DFT results

With HSE06 + spin-orbit coupling, we obtain for In0.0625Al0.6875Ga0.25Sb/InAs0.6875P0.3125 on GaSb(110) an electron barrier from the first layer into the second of -1.31 eV, a hole barrier from the first layer into the second of 0.467 eV, a calculated first layer's gap of 1.26 eV and a calculated second layer's gap of 0.421 eV.

With HSE06 + spin-orbit coupling, we obtain for the CdSe/HgxCd1−xSe (x = 0.4375) heterojunction on a (001) CdSe substrate an electron barrier from the first layer into the second of -0.520 eV, a hole barrier from the first layer into the second of -0.258 eV, a calculated first layer's gap of 1.39 eV and a calculated second layer's gap of 0.610 eV.

With HSE06 + spin-orbit coupling, we obtain for the ZnxMg1−xSe (x = 0.5)/ZnxMg1−xSe (x = 0.875) heterojunction on a (001) GaAs substrate an electron barrier from the first layer into the second of -0.167 eV, a hole barrier from the first layer into the second of -0.282 eV, a calculated first layer's gap of 2.87 eV and a calculated second layer's gap of 2.42 eV.

Calculations on the ZnxCd1−xSe (x = 0.4375)/Zn0.125Cd0.25Mg0.625S0.125Se0.875 heterojunction on a (001) InP substrate with HSE06 + spin-orbit coupling yield an electron barrier from the first layer into the second of 0.579 eV, a hole barrier from the first layer into the second of 0.504 eV, a calculated first layer's gap of 1.68 eV and a calculated second layer's gap of 2.77 eV.

Calculations on the In0.1875Al0.125Ga0.6875As0.8125P0.1875/GaAs1−xPx (x = 0.1875) heterojunction on a (001) GaAs substrate with HSE06 + spin-orbit coupling yield an electron barrier from the first layer into the second of 0.0700 eV, a hole barrier from the first layer into the second of -0.0338 eV, a calculated first layer's gap of 1.42 eV and a calculated second layer's gap of 1.46 eV.

Calculations on the ZnxCd1−xSe (x = 0.0625)/Hg0.25Cd0.25Mg0.5Se heterojunction on a (001) Zn0.125Cd0.875Se substrate with HSE06 + spin-orbit coupling yield an electron barrier from the first layer into the second of 0.175 eV, a hole barrier from the first layer into the second of 0.206 eV, a calculated first layer's gap of 1.41 eV and a calculated second layer's gap of 1.79 eV.

With HSE06 + spin-orbit coupling, we obtain for the AlxGa1−xAs (x = 0.75)/AlAs1−xPx (x = 0.0625) heterojunction on a (001) Al0.75Ga0.25As substrate an electron barrier from the first layer into the second of -0.173 eV, a hole barrier from the first layer into the second of 0.171 eV, a calculated first layer's gap of 1.98 eV and a calculated second layer's gap of 1.97 eV.

Calculations on the AlAs/AlAs1−xSbx (x = 0.3125) heterojunction on a (001) In0.2Ga0.8As substrate with HSE06 + spin-orbit coupling yield an electron barrier from the first layer into the second of 0.0756 eV, a hole barrier from the first layer into the second of -0.495 eV, a calculated first layer's gap of 1.88 eV and a calculated second layer's gap of 1.46 eV.

Calculations on the GaSb/AlSb heterojunction on a (001) AlSb substrate with HSE06 + spin-orbit coupling yield an electron barrier from the first layer into the second of 0.564 eV, a hole barrier from the first layer into the second of 0.513 eV, a calculated first layer's gap of 0.466 eV and a calculated second layer's gap of 1.54 eV. In experiments on the interface of GaSb with AlSb, the conduction band offset is 0.49 eV (AlSb's edge is the higher) and the valence band offset is 0.4 eV (GaSb's edge is the higher, 300 K).

Calculations on the BaxPb1−xSnO3 (x = 0.5)/BaSnO3 heterojunction on a (001) SrHfO3 substrate with a dielectric-dependent hybrid + spin-orbit coupling (remark: this method failed a lab check: barrier for electrons) yield an electron barrier from the first layer into the second of -0.261 eV.

Calculations on the AlxGa1−xN (x = 0.75)/In0.0625Al0.25Ga0.6875N heterojunction on a (0001) GaN substrate with HSE06 + spin-orbit coupling yield an electron barrier from the first layer into the second of -0.804 eV, a calculated first layer's gap of 4.54 eV and a calculated second layer's gap of 3.47 eV.

Calculations on GaAs/Al0.25Ga0.75As0.625Sb0.375 on GaAs(001) with HSE06 + spin-orbit coupling yield an electron barrier from the first layer into the second of 0.305 eV, a hole barrier from the first layer into the second of -0.429 eV, a calculated first layer's gap of 1.30 eV and a calculated second layer's gap of 1.18 eV.

With HSE06 + spin-orbit coupling, we obtain for Si0.5Ge0.5/Si0.625Ge0.375 on Si0.625Ge0.375(001) an electron barrier from the first layer into the second of -0.102 eV, a hole barrier from the first layer into the second of 0.128 eV, a calculated first layer's gap of 0.965 eV and a calculated second layer's gap of 0.990 eV.

Calculations on the In0.625Ga0.375As0.5P0.5/InP heterojunction on a (001) InP substrate with HSE06 + spin-orbit coupling yield an electron barrier from the first layer into the second of 0.126 eV, a hole barrier from the first layer into the second of 0.279 eV, a calculated first layer's gap of 0.980 eV and a calculated second layer's gap of 1.38 eV.

With a dielectric-dependent hybrid + spin-orbit coupling, we obtain for the β-(AlxGa1−x)2O3 (x = 0.125)/β-(InxGa1−x)2O3 (x = 0.125) heterojunction on a (010) β-Ga2O3 substrate an electron barrier from the first layer into the second of -0.458 eV, a calculated first layer's gap of 5.24 eV and a calculated second layer's gap of 4.85 eV.

Calculations on the ZnxCd1−xTe (x = 0.875)/Al0.8125Ga0.1875P0.25Sb0.75 heterojunction on a (110) Al0.125Ga0.875Sb substrate with HSE06 + spin-orbit coupling (remark: this method failed a lab check: barrier for electrons) yield an electron barrier from the first layer into the second of -0.204 eV.